Computed values

AlGa₃P₄ in P4̄3m, no. 215, Ta incorporated on the Al sublattice, an ordered alloy by hybrid DFT (HSE06) -> zero-phonon line energy E_ZPL for capture of an electron by the defect with charge +1 1.33 eV, relaxation energy E_rel (electron capture, initial charge +1) 0.12 eV, luminescence peak if a centre of charge +1 captures an electron radiatively 1.21 eV, emission FWHM at 300 K for electron capture in charge state +1 0.18 eV
Zn₃MgSe₄ in P4̄3m, no. 215, interstitial N atom, an ordered alloy by r²SCAN with HSE06 band edges (remark: a lower state may be missing) -> no-phonon line energy for hole trapping by the defect in charge state -1 1.81 eV, Franck–Condon shift for hole capture at charge -1 0.96 eV, mean phonon energy E_ph for capture of a hole by the -1 charge state 25 meV, classical activation energy for non-radiative capture of a hole by the defect with charge -1 0.19 eV, FWHM at 300 K of the luminescence from hole capture by a centre of charge -1 0.54 eV